DFT results

Within r2SCAN, the recoil ejection of ZrCl3 from the surface of initially bare monoclinic ZrO2(-111), then modified (O replaced by 2 Cl: 5.3 per nm²) (kick along the outward normal to the group ZrCl3 as a whole, which has 3 Zr-Cl bonds to the surface and whose Zr lies 1.59 Å below the highest atom, 1.33 nm² cell at 0 K) is found to have a pre-kick mean Zr-Cl bond length to the surface of 2.69 Å, a mean r(Zr-Cl) in the group before the kick of 2.34 Å, a total Bader charge of the group before recoil of 0.63 e, an atoms-in-molecules (AIM) charge on the kicked Zr before the impulse of 2.38 e and an average Bader charge on the bonded Cl neighbours prior to recoil of -0.68 e.